Computed values

hybrid DFT (HSE06) run on Cs5LiY6Se12 (P321, trigonal) finished: calculated VBM–CBM gap = 2.70 eV
DFT (r2SCAN) run on Na6LiAl3Ge2O12 (P1, triclinic) finished: calculated VBM–CBM gap = 3.55 eV
hybrid DFT (HSE06) run on Li3Ba3Sm2ScO9 (C2/c, monoclinic) (remark: 4f levels left out) finished: calculated VBM–CBM gap = 4.40 eV
hybrid DFT (HSE06) run on Rh2Mo3O12 (R-3, rhombohedral) finished: calculated VBM–CBM gap = 3.10 eV
hybrid DFT (HSE06) run on AgZn3GaS5 (P1, triclinic) finished: calculated VBM–CBM gap = 2.86 eV
hybrid DFT (HSE06) run on Ba4WO7 (C2/c, monoclinic) finished: calculated VBM–CBM gap = 3.91 eV
hybrid DFT (HSE06) run on MgAl2Te4 (I-4, tetragonal) finished: calculated VBM–CBM gap = 2.93 eV
G0W0 with spin-orbit coupling run on Cd6ZnSb2Te4 (C2, monoclinic) finished: calculated VBM–CBM gap = 1.09 eV
hybrid DFT (HSE06) run on Mg3Zn12AlOF31 (P1) finished: calculated VBM–CBM gap = 4.82 eV
DFT (PBEsol) run on cobalt monosulfide (F-43m, cubic) finished: calculated VBM–CBM gap = 0.00 eV
GW (G₀W₀@r2SCAN) run on Mg2Ga2Se3S2 (P-3m1, trigonal), start: r²SCAN finished: calculated VBM–CBM gap = 2.40 eV
DFT (r2SCAN) run on Co4Ge3As (Pmn21, orthorhombic) finished: calculated VBM–CBM gap = 0.00 eV
hybrid DFT (HSE06) run on TiV2O4 (Fd-3m, cubic) finished: calculated VBM–CBM gap = 2.18 eV
hybrid DFT (HSE06) run on ordered Sn0.75Ge0.25Te (R3m, rhombohedral) finished: calculated VBM–CBM gap = 0.33 eV
DFT (r2SCAN) run on Sc3Zr7W2N12 (C2/m, monoclinic) finished: calculated VBM–CBM gap = 0.00 eV
hybrid DFT (HSE06) run on manganese niobate (P21/c, monoclinic) finished: calculated VBM–CBM gap = 3.88 eV